DFT results

Q: What does HSE06-D3(BJ)//r²SCAN+rVV10 give for the reaction SiH2I2 → SiH2I* + I* (dissociative adsorption) on bare Si(100), with buckled dimers (p(2×2)) (1.18 nm² cell) (remark: its k-points omit Γ, so the gap may be too wide)?
A: The calculated gap of the thin slab with its surface states (before the step) is 0.80 eV, the highest occupied level of the slab (before the step, relative to vacuum) is -5.50 eV, the lowest unoccupied level of the slab (before the step, relative to vacuum) is -4.70 eV and the calculated gap of the thin slab with its surface states (with the products adsorbed) is 1.07 eV.

Q: What does HSE06-D3(BJ)//r²SCAN+rVV10 give for the etch step (*Ge)2(*GeF)GeF + MeOH(g) → (*Ge)2(*GeF)Ge(OCH3) + HF(g) (MeOH replacing F) on dimerized Ge(100)-(2×1) with one terminal Ge-F bond per dimer atom (1.28 nm² cell) (remark: its k-points omit Γ, so the gap may be too wide)?
A: The calculated gap of the thin slab with its surface states (before the step) is 1.75 eV, the highest occupied level of the slab (before the step, relative to vacuum) is -7.59 eV, the lowest unoccupied level of the slab (before the step, relative to vacuum) is -5.84 eV, the calculated gap of the thin slab with its surface states (at the transition state) is 1.73 eV, the calculated gap of the thin slab with its surface states (after the step, with any gaseous product gone) is 1.75 eV and the highest occupied level of the slab (after the step, with any gaseous product gone, relative to vacuum) is -7.07 eV.

Task: estimate the r²SCAN+rVV10 result for the etch step (*O)3Si(OH) + H2O(g) + H2O(g) → (*O)2Si(OH)2 + *OH + H2O(g) (H2O breaking the Si-O back bond, with a second H2O as the proton's relay) on a-SiO₂ with a free-OH surface coverage of 1.4 groups/nm² (at the Si that starts bonded to O at 1.62, O at 1.63, O at 1.65 and O at 1.66 Å, whose 1.66 Å bond breaks, 1.45 nm² cell) (remark: one patch of a glass that a learned potential made; one site of one small amorphous model; the surface is metastable, as it has a lower form).
Answer: calculated gap of the thin slab with its surface states (before the step) 5.79 eV, calculated gap of the thin slab with its surface states (at the transition state) 5.31 eV and calculated gap of the thin slab with its surface states (after the step, with any gaseous product gone) 6.00 eV

Q: What does HSE06-D3(BJ)//r²SCAN+rVV10 give for the reaction O-H* + Nb(OEt)5 → O-Nb(OEt)4* + EtOH (first ligand exchange) on hydroxylated α-Al2O3(0001), with 15.3 bridging OH per nm² (1.37 nm² cell)?
A: The calculated gap of the thin slab with its surface states (before the step) is 5.60 eV, the highest occupied level of the slab (before the step, relative to vacuum) is -6.36 eV, the lowest unoccupied level of the slab (before the step, relative to vacuum) is -0.76 eV, the calculated gap of the thin slab with its surface states (at the transition state) is 4.83 eV, the calculated gap of the thin slab with its surface states (after the step, with any gaseous product gone) is 4.74 eV and the highest occupied level of the slab (after the step, with any gaseous product gone, relative to vacuum) is -5.84 eV.

Q: What does HSE06-D3(BJ)//r²SCAN+rVV10 give for the reaction O-H* + GeI4 → O-GeI3* + HI (first ligand exchange) on hydroxylated monoclinic HfO₂ (1̄11) with terminal and bridging OH densities of 2.3 and 2.3 nm⁻² respectively (1.31 nm² cell)?
A: The calculated gap of the thin slab with its surface states (before the step) is 5.93 eV, the highest occupied level of the slab (before the step, relative to vacuum) is -7.75 eV, the lowest unoccupied level of the slab (before the step, relative to vacuum) is -1.82 eV, the calculated gap of the thin slab with its surface states (after the step, with any gaseous product gone) is 3.74 eV, the highest occupied level of the slab (after the step, with any gaseous product gone, relative to vacuum) is -7.40 eV and the lowest unoccupied level of the slab (after the step, with any gaseous product gone, relative to vacuum) is -3.66 eV.

Q: What does HSE06-D3(BJ)//r²SCAN+rVV10 give for the etch step *Al + *OH + HF(g) + HF(g) → *Al-F + HF(g) + H2O(g) (HF turning OH into H2O, with a second HF as the proton's relay) on AlN(101̄0) surface with one OH on every surface Al atom and one H on every surface N atom (0.93 nm² cell) (remark: the surface is metastable, as it has a lower form)?
A: The calculated gap of the thin slab with its surface states (before the step) is 5.85 eV, the highest occupied level of the slab (before the step, relative to vacuum) is -7.55 eV, the lowest unoccupied level of the slab (before the step, relative to vacuum) is -1.69 eV, the calculated gap of the thin slab with its surface states (at the transition state) is 5.88 eV, the calculated gap of the thin slab with its surface states (after the step, with any gaseous product gone) is 5.87 eV and the highest occupied level of the slab (after the step, with any gaseous product gone, relative to vacuum) is -7.78 eV.

Q: What does HSE06-D3(BJ)//r²SCAN+rVV10 give for the etch step (*N)Si(OH)3 + H2O(g) → *NH + Si(OH)4(g) (H2O breaking the last Si-N back bond, with a neighbouring group of the surface as the proton's relay; once the site has reacted with 2 H2O) on amorphous Si₃N₄ surface terminated with 4.3 NH₂ and 4.3 NH per nm² (at the Si that starts bonded to O at 1.63, O at 1.64, O at 1.64 and N at 1.71 Å, whose 1.71 Å bond breaks, 1.16 nm² cell) (remark: one patch of a glass that a learned potential made; one site of one small amorphous model; the surface is metastable, as it has a lower form)?
A: The calculated gap of the thin slab with its surface states (before the step) is 4.67 eV, the highest occupied level of the slab (before the step, relative to vacuum) is -5.70 eV and the lowest unoccupied level of the slab (before the step, relative to vacuum) is -1.03 eV.